trigonal Lu₂AsTe (P-3m1); HSE (remark: doubtful: it includes the strain energy of another functional's geometry); energy relative to the P63/mmc order 104.3 meV/atom